DFT results

According to r²SCAN+rVV10, silver scandium neptunium selenide (AgScNpSe₄) (Imma) has an electron density-of-states effective mass of 14 m_e, a NC (300 K) of 1.2e+21 cm^-3, an energy of the next same-spin conduction band above the lowest conduction band of 0.00 eV, a hole effective mass of 2.1 m_e, a valence-band density-of-states effective mass of 2.0 m_e and a hole effective density of states (Nv) at 300 K of 7.3e+19 cm^-3.